Computed values

crystal	case	functional	remark	result
180° DW on (010) in o-Hf₀.₅Zr₀.₅O₂ (Pca21)	with the tetragonal pattern reversed and the polar layers in register, which is locally Pbca, cations ordered in planes that alternate along c, at +1% biaxial strain across the polar axis	HSE06 on r2SCAN+rVV10 geometries	not checked against measurements	DW energy 12 mJ/m²
(112̄0)-plane 180° domain wall of wz-CuBr	armchair-type inversion domain boundary (IDB)	DFT-r2SCAN	not checked against measurements; the functionals may have ended in unlike forms of the wall	DW energy 2.7 mJ/m²
(112̄0)-plane 180° domain wall of wz-Al₀.₆₆₇Mg₀.₁₆₇Zr₀.₁₆₇N	armchair domain wall, single random-alloy snapshot (240 sites)	LDA on r2SCAN+rVV10 geometries	not checked against measurements	DW energy 236 mJ/m²; mean energy barrier for one-step propagation of a planar domain wall 145 mJ/m²
180° DW on (010) in o-Hf₀.₉₂₉Si₀.₀₇₁O₂ (Pca21)	wall type with switched tetragonal distortion and zero relative shift of the polar layers, equivalent locally to Pbca, one random distribution of the cations, 168 sites in the model	HSE06 on r2SCAN+rVV10 geometries	not checked against measurements	DW energy 35 mJ/m²
the 180° domain wall on (21-30) in wurtzite AgI	an IDB* with a kink every 2½ cells, whose step moves those kinks	LDA on r2SCAN+rVV10 geometries	not checked against measurements; the functionals may have ended in unlike forms of the wall; a lower form on the path isn't counted	DW energy -1 mJ/m²